{"compound": "Y2Zn2Ga", "space_group": "C2/m", "method": "r2SCAN meta-GGA", "width of hyperbolic range [eV]": 0.00, "mean interband ε2 from 800 to 2500 nm": 41}
{"compound": "LaPt2Cu", "space_group": "R-3m", "method": "r2SCAN meta-GGA", "width of hyperbolic range [eV]": 0.00, "mean interband ε2 from 800 to 2500 nm": 38}
{"compound": "LaY4Au5", "space_group": "P4/mmm", "method": "r2SCAN meta-GGA", "width of hyperbolic range [eV]": 0.00, "mean interband ε2 from 800 to 2500 nm": 32}
{"compound": "FrIrCl6", "space_group": "R-3m", "method": "r2SCAN+rVV10", "width of hyperbolic range [eV]": 0.08, "mean interband ε2 from 800 to 2500 nm": 2.7}
{"compound": "LaPtAlGe2", "space_group": "I4mm", "method": "r2SCAN meta-GGA", "width of hyperbolic range [eV]": 0.00, "mean interband ε2 from 800 to 2500 nm": 24}
{"compound": "PtIn3", "space_group": "Pnma", "method": "r2SCAN meta-GGA", "width of hyperbolic range [eV]": 0.00, "mean interband ε2 from 800 to 2500 nm": 53}
{"compound": "La3CuAu2", "space_group": "Cmmm", "method": "r2SCAN meta-GGA", "width of hyperbolic range [eV]": 0.00, "mean interband ε2 from 800 to 2500 nm": 23}
{"compound": "Mg3Ni2IrIn3", "space_group": "P-62m", "method": "r2SCAN meta-GGA", "width of hyperbolic range [eV]": 0.00, "mean interband ε2 from 800 to 2500 nm": 39}
{"compound": "SrPdPtIn2", "space_group": "P4/nmm", "method": "r2SCAN meta-GGA", "width of hyperbolic range [eV]": 0.00, "mean interband ε2 from 800 to 2500 nm": 40}
{"compound": "Ga4Al3", "space_group": "P63/m", "method": "r2SCAN meta-GGA", "width of hyperbolic range [eV]": 0.00, "mean interband ε2 from 800 to 2500 nm": 107}
{"compound": "KPtSn3", "space_group": "I4mm", "method": "r2SCAN meta-GGA", "width of hyperbolic range [eV]": 0.00, "mean interband ε2 from 800 to 2500 nm": 34}
{"compound": "La8PtGa2", "space_group": "C2/m", "method": "r2SCAN meta-GGA", "width of hyperbolic range [eV]": 0.00, "mean interband ε2 from 800 to 2500 nm": 51}